Compound & Space group & Method & Calculated density [g cm⁻³] & E_compound − E_competing phases [meV atom⁻¹] & Atomisation energy per atom [eV/atom] & Density of states at the Fermi level [per eV per atom] \\
\hline
ThBiAs & #129 & DFT (r2SCAN) & 10.11 & 51 & 4.71 & 0.24 \\